Computed values

binary-encounter-Bethe (BEB) theory on G0W0 levels//ωB97X-D3(BJ) gives gaseous SiH(NMe2)3 (name: tris(dimethylamino)silane (3DMAS)) (remark: not checked against measurements) an electron-impact total ionization cross section (TICS) at 10 eV of 0.737 Å², an electron-impact total ionization cross section (TICS) at 12 eV of 1.71 Å², an electron-impact total ionization cross section (TICS) at 15 eV of 4.41 Å², an electron-impact total ionization cross section (TICS) at 20 eV of 11.0 Å², an electron-impact total ionization cross section (TICS) at 30 eV of 20.5 Å² and an electron-impact total ionization cross section (TICS) at 50 eV of 28.2 Å².
binary-encounter-Bethe (BEB) theory on Hartree-Fock orbitals with an ωB97M-V threshold predicts that gaseous Ti(SiH3)(NMe2)3 (name: tris(dimethylamido)(silyl)titanium) (remark: not checked against measurements) has an electron-impact total ionization cross section (TICS) at 10 eV of 0.626 Å², an electron-impact total ionization cross section (TICS) at 12 eV of 1.86 Å², an electron-impact total ionization cross section (TICS) at 15 eV of 4.77 Å², an electron-impact total ionization cross section (TICS) at 20 eV of 11.3 Å², an electron-impact total ionization cross section (TICS) at 30 eV of 21.1 Å² and an electron-impact total ionization cross section (TICS) at 50 eV of 29.1 Å².